When unstrained As2SSe2 (amorphous) is measured, the optical gap is 1.62 eV (298 K, photon energy where absorption coefficient is about 8 cm-1, optical transmission). Within v2-sregTM, As2SSe2 [R-3m] ((0001)-plane biaxial strain: -1.5%) is found to have a computed bandgap energy of 0.59 eV.
palladium gallium sulfide (PdGa2S4) [C2/m] (fixed FeGa2S4 cell) was studied in TASK, where its computed bandgap energy equals 0.00 eV.
lead molybdenum selenide (PbMoSe4) [I4_1/a] was studied in evGW@r2SCAN, where its computed bandgap energy equals 0.88 eV.
cerium iron silicide (CeFe2Si2) [I4/mmm] was studied in HSE, where its computed bandgap energy equals 0.00 eV.
PdSi2 [Fm-3m] was studied in HSEsol, where its computed bandgap energy equals 0.00 eV.
Within HISS, Tl4CdP4S [R3m] (under an applied pressure of 1.5 GPa) is found to have a computed bandgap energy of 0.33 eV.
WTaRuNi intermetallic [Pmmm] was studied in HSE, where its computed bandgap energy equals 0.00 eV.
As measured, unstrained Se (grey (trigonal), P3121) has a band gap of 1.8 eV. Within DFT-LDA, t-Se (+1.6% biaxial (11-20) strain at constant perpendicular cell length) is found to have a computed bandgap energy of 0.63 eV.
Y2NO [C2/m] was studied in r²SCAN, where its computed bandgap energy equals 0.00 eV.
ZrPtZn intermetallic [Cmcm] was studied in HSE03, where its computed bandgap energy equals 0.00 eV.
Within HSE, AlGaB2Sb4 [Pmm2] ((001)-plane biaxial strain: +2%) is found to have a computed bandgap energy of 0.49 eV.
Within HISS, tantalum vanadium iridium oxide (TaVIr2O8) [Immm] is found to have a computed bandgap energy of 0.00 eV.
Within HLE17, B4P2AsSb [P-4m2] is found to have a computed bandgap energy of 1.35 eV.
Within r²SCAN, I2Br [P1] is found to have a computed bandgap energy of 1.61 eV.
HfZrCTe [P-6m2] was studied in DFT-LDA, where its computed bandgap energy equals 0.00 eV.
Within HISS, VNi2Ag [P4/mmm] is found to have a computed bandgap energy of 0.00 eV.